Simulation summary

crystal; method; remark; adsorption free energy in the harmonic approximation at 200 °C and 10 Pa [eV]; adsorption free energy in the harmonic approximation at 300 °C and 10 Pa [eV]; adsorption free energy in the harmonic approximation at 400 °C and 10 Pa [eV]
SiCl3F on a tetragonal MoSi2(110) surface terminated by both Mo and Si atoms; rev-vdW-DF2; this method missed its lab check on binding energies; -0.54; -0.29; -0.05
Al(C2H5)Cl2 on the Al/Co-terminated (110) surface of CoAl; rev-vdW-DF2; "this method missed its lab check on binding energies; some starts fell apart, so it may be short-lived"; -0.53; -0.27; -0.01